Simulation summary

| formula | space group | theory | remark | bulk over shear modulus | longitudinal sound speed [km/s] | transverse sound speed [km/s] | mean sound speed [km/s] | Debye temperature [K] | minimum lattice thermal conductivity [W/(m K)] |
|---|---|---|---|---|---|---|---|---|---|
| C6CoN6Y | P63/mmc, #194 | r²SCAN | - | 3.56 | 6.85 | 3.10 | 3.49 | 371 | 0.92 |
| Ca2CuN | Cmcm, #63 | r²SCAN | metallic, and in good metals electrons carry most of the heat | 1.72 | 5.35 | 3.06 | 3.40 | 379 | 0.89 |